r2SCAN gives an O atom (bonded to 4 In; 2.69 Å from the defect) at an O vacancy holding two H (charge 0; as two H on metals; the missing O was bonded to 2 In and 1 Ga; nearest metals Ga at 1.9 Å, In at 2.1 Å, In at 2.2 Å, Ga at 3.6 Å and In at 3.7 Å) in amorphous oxide of In and Ga in the atomic ratio 1:1 (remark: not checked against measurements; a learned potential made the glass; with the core hole its sign may differ) an initial-state O 1s core-level shift (CLS) from the mean O binding energy in the defect-free film of 0.28 eV and an O 1s binding energy shift in the initial-state approximation, relative to the same atom without the defect of 0.14 eV.
r2SCAN gives an O atom (bonded to 2 In and 2 Ga; 3.85 Å from the defect) at interstitial H (charge -1; as H on metal; nearest metals In at 1.8 Å, In at 2.2 Å, Ga at 2.3 Å, In at 2.6 Å and Ga at 3.5 Å) in amorphous oxide of In and Ga in the atomic ratio 2:1 (remark: not checked against measurements; a learned potential made the glass; usually not the lowest form at this charge; without the cell's charged background, about 0.2 eV higher per unit of positive charge; with the core hole its sign may differ) an initial-state O 1s core-level shift (CLS) from the mean O binding energy in the defect-free film of 0.26 eV and an O 1s binding energy shift in the initial-state approximation, relative to the same atom without the defect of -0.14 eV.